We ran EAM (force field) on the (110) surface of AgAl3 in P4/nmm (8.1 Å thick film) and found that its surface formation energy is 0.97 J/m2. When Sr3AlO in Pm-3m is calculated with OFR2, the density of states within about 0.4 eV of the Fermi energy is 0.690 states/eV per atom.